Computed values

Crystal, System, Method, Remark, ¹⁷O C_Q [MHz]
non-crystalline InGaZnO4, "O atom (bonded to 1 In, 1 Ga and 1 Zn; 3.58 Å from the defect) at interstitial H (charge +1; as a hydroxyl; nearest metals Zn at 2.5 Å, Zn at 2.5 Å, In at 2.6 Å, In at 2.8 Å and In at 3.1 Å)", HSE06 on r²SCAN geometries, "such values missed their lab check; a learned potential made the glass; includes a lasting rearrangement of the glass; the sign means little, as η is near 1", 5.41